Q: What does MACE-MPA-0 (machine-learned potential) give for HfZr2NbO8 (I-4)?
A: The volume per atom is 12 Å^3/atom.

Q: What does DFT (PBE) give for WAlN2 (P3m1) (+1.5% biaxial strain in the (0001) plane)?
A: The volume per atom is 12 Å^3/atom.

Task: estimate the PET-MAD-S 1.6 (machine-learned potential) result for Ta6CN2 (P312) (remark: without LO-TO splitting).
Answer: highest Γ-point phonon frequency 647 cm⁻¹

Task: estimate the DFT (PBEsol) result for zinc-blende GaN (F-43m) (at 8 GPa).
Answer: computed bandgap 2.0 eV
In experiments on GaN (β, F-43m) at ambient pressure, the band gap is 3.23 eV (300 K, direct).

Q: What does EAM (force field) give for Ta2Ag (P-3m1) (remark: doubtful: it relaxed to a cell whose proportions differ from the given one's by over 8%; without LO-TO splitting)?
A: The highest Γ-point phonon frequency is 162 cm⁻¹.

Q: What does MACE-MPA-0 (machine-learned potential) give for InGaAl2S6 (R3)?
A: The elastic constant C44 is 16.29 GPa.

Q: What does DFT (r2SCAN) give for ZrTi3S8 (P-4m2)?
A: The density ρ is 3.193 g/cm^3, the mean nearest-neighbor separation is 2.397 Å, the a is 4.898 Å, the length of lattice vector c is 10.65 Å and the average distance from the S site to its 3 nearest neighbors is 2.450 Å.

Task: estimate the DFT (PBEsol) result for Cd5SeTe4 (I-4) (+4.5% uniaxial strain along [110]).
Answer: length of lattice vector c 6.224 Å, density ρ 5.805 g/cm^3, mean nearest-neighbor separation 2.729 Å, d_min(Te–first shell) 2.798 Å, d_max from Te to its first coordination shell 2.823 Å and average lateral strain -1.655 %

Q: What does DFT (PBEsol) give for Cs2NaAlCl6 (Fm-3m) (-1% biaxial strain in the (001) plane) (remark: doubtful)?
A: The directional harmonic mean hole mass ⟨1/mh*⟩⁻¹ is 1.563 mₑ.

Task: estimate the DFT (PBEsol) result for a nanosheet of stannous oxide (+1% uniaxial strain in its plane, at right angles to a shortest lattice vector).
Answer: directional harmonic mean hole mass ⟨1/mh*⟩⁻¹ 0.909 mₑ, strain energy per atom -0.096 meV/atom and uniaxial membrane stress (negative in compression) 0.065 N/m

Task: estimate the DFT (PBEsol) result for alpha-chromic oxide (-1% biaxial strain in the (10-10) plane).
Answer: total magnetic moment per atom 0.0 μB/atom

Task: estimate the PBE+U result for Ba2CoIn2O6 (Cm).
Answer: enthalpy of formation -2.2 eV/atom